First-principles data

Compound & Space group & Case & Method & Remark & Result \\
\hline
Nb$_4$W$_3$ & Cm, No. 8 & - & PBEsol & without LO-TO splitting & highest optical phonon frequency at Γ 251 cm⁻¹ \\
CdHg$_3$S$_2$Te$_2$ & R3m, No. 160 & neutral Cd-site vacancy (VCd), 32-site supercell & optB88-vdW & - & theoretical occupied-unoccupied gap 0.000 eV \\
Ir$_2$In$_3$(0001) surface & P$\bar{3}$m1, No. 164 & 5.5 Å thick film & MACE-MPA-0 (machine-learned potential) & - & E$_{surf}$ 0.95 J/m2 \\
alpha-Co$_2$Si(1 1 0) surface & - & 5.8 Å thick film & r2SCAN & - & work function Φ 4.79 eV \\
In$_6$TeS$_3$Se$_2$ & Cm, No. 8 & - & rev-vdW-DF2 & - & formation energy from the elements -0.50 eV/atom \\
CuTeSeCl & P2$_1$/c, No. 14 & ultrathin sheet, 1L & r2SCAN+D3(BJ) & - & CBM depth below vacuum 4.26 eV \\
Fr2I6Th(10-10) surface & P-3m1 & 14.5 Å thin film & LDA & - & CBM depth below vacuum 2.66 eV \\
α-PbCl2-type MnF$_2$(0 0 1) surface & - & 10.3 Å thick film & PBEsol & not the ground state & max. atomic spin moment m$_s$ 4.310 Bohr magnetons \\
ScNi$_2$P$_2$ & P$\bar{3}$m1, No. 164 & neutral native P interstitial (P$_{\mathrm{i}}$), 30-site supercell & HSE06 & - & D(E) averaged from about 0.4 eV below to about 0.4 eV above E$_F$ 0.444 states/eV per atom \\
Na$_2$PtSe$_2$(1 0 0) surface & Cmc2$_1$, No. 36 & 7.4 Å thick film & r2SCAN+rVV10 & - & ionization energy 4.21 eV \\
CoAgCu & C2/m, No. 12 & - & EAM (force field) & - & bulk modulus K 128 GPa \\
ZrTi2Pt3Si3 & P3m1 & Al substituting for Si (site 1 of 3), 1 in 12 & HSE06 & doubtful: it includes the strain energy of another functional's geometry & substitution energy 0.85 eV \\